Computed values

Within rVV10+SOC, NaUO4 (R-3m) (+2.4% biaxial strain in the (0001) plane) is found to have a DOS near E$_{F}$ (about ±0.2 eV) of 0.318 states/eV per atom, a strain-induced change in total energy of 12.96 meV/atom and a mean in-plane normal stress in the tension-positive convention of 6.120 GPa.
Within SCAN, CoLaPdSb$_{2}$ (P4/nmm) is found to have a DOS near E$_{F}$ (about ±0.2 eV) of 0.393 states/eV per atom.
Fe3Ni (P2/m) was studied in LDA (VWN), where its DOS near E$_{F}$ (about ±0.2 eV) equals 1.163 states/eV per atom, its Fermi-surface average of v$_{F}$ equals 2.516 10⁵ m/s, its spin polarization near the Fermi level equals -29.12 % and its maximum site-projected spin moment equals 2.402 μ_B.
hcp Ru (P63/mmc) (+1.12% shear strain between [1-100] and [0001]) was studied in r²SCAN, where its DOS near E$_{F}$ (about ±0.2 eV) equals 0.787 states/eV per atom, its Fermi-surface average of v$_{F}$ equals 6.671 10⁵ m/s, its strain-induced change in total energy equals 1.072 meV/atom and its τ equals 2.244 GPa.
SmZn$_{5}$ (P6/mmm) was studied in r²SCAN, where its DOS near E$_{F}$ (about ±0.2 eV) equals 1.101 states/eV per atom, its spin polarization near the Fermi level equals 68.14 % and its maximum site-projected spin moment equals 5.323 μ_B.
Within GGA-PBEsol, Pd2Cu2Ag3 (Cm) (+3% biaxial strain in the (010) plane, other dimensions held) is found to have a DOS near E$_{F}$ (about ±0.2 eV) of 0.314 states/eV per atom, a strain-induced change in total energy of 22.59 meV/atom and a mean in-plane normal stress in the tension-positive convention of 7.742 GPa.
Within vdW-DF, HfZrVS6 (R3) (on the lattice of HfZrVSe6) is found to have a DOS near E$_{F}$ (about ±0.2 eV) of 0.534 states/eV per atom, a spin polarization near the Fermi level of 99.13 % and a maximum site-projected spin moment of 1.112 μ_B.
Within HISS, C$_{4}$TiW$_{2}$Zr (P2/m) is found to have a DOS near E$_{F}$ (about ±0.2 eV) of 0.214 states/eV per atom.
RuW$_{2}$ (P-3m1) was studied in r2SCAN+rVV10, where its DOS near E$_{F}$ (about ±0.2 eV) equals 0.993 states/eV per atom.
Within AM05, Cd4AgAl3 (P4/mmm) is found to have a DOS near E$_{F}$ (about ±0.2 eV) of 0.346 states/eV per atom.
CoFeZn (P6$_{3}$/mmc) was studied in r²SCAN, where its DOS near E$_{F}$ (about ±0.2 eV) equals 0.852 states/eV per atom, its spin polarization near the Fermi level equals -59.46 % and its maximum site-projected spin moment equals 2.829 μ_B.
Within rev-vdW-DF2, Fe$_{4}$W (I4/m) (remark: doubtful) is found to have a DOS near E$_{F}$ (about ±0.2 eV) of 1.507 states/eV per atom.
Within GGA-PBEsol, Al$_{2}$MnV (P4/mmm) (ε$_{biax}$ = -3% in the (001) plane) is found to have a DOS near E$_{F}$ (about ±0.2 eV) of 0.714 states/eV per atom, a Fermi-surface average of v$_{F}$ of 3.210 10⁵ m/s, a spin polarization near the Fermi level of -1.60 %, a maximum site-projected spin moment of 2.365 μ_B, an E$_{MCA}$ (positive: easy axis, negative: easy plane) of 0.060 meV/atom and an E$_{MCA}$/V (easy axis positive) of 0.734 MJ/m³.
AlAuTi (P6$_{3}$/mmc) (ε$_{biax}$ = +0.75% in the (10-10) plane) was studied in GGA-PBEsol, where its DOS near E$_{F}$ (about ±0.2 eV) equals 0.925 states/eV per atom, its strain-induced change in total energy equals 1.441 meV/atom and its mean in-plane normal stress in the tension-positive convention equals 1.776 GPa.
Within TASK, La2Pt2Pd2P3 (I-4m2) is found to have a DOS near E$_{F}$ (about ±0.2 eV) of 0.197 states/eV per atom.
Ta$_{5}$V$_{2}$ (I4/mmm) (at the lattice parameters of Zr$_{2}$Ta$_{5}$) was studied in GGA-PBEsol, where its DOS near E$_{F}$ (about ±0.2 eV) equals 1.681 states/eV per atom.